Simulation summary

When Pb4SrTe5 (R-3m) (+0.8% biaxial strain in the (0001) plane) is calculated with r2SCAN, the (0001) out-of-plane strain is -0.798 %.